DFT results

Mg2MnWN4 (space group P21/m); r2SCAN; atomic volume 9.5 Å3/atom
Cl6Fe2Ni (space group No. 15); r2SCAN+U+rVV10; maximum local magnetic moment 3.60 μB; saturation magnetization 0.00 T; energy by which FM order is favored over the best competing order -1 meV per magnetic atom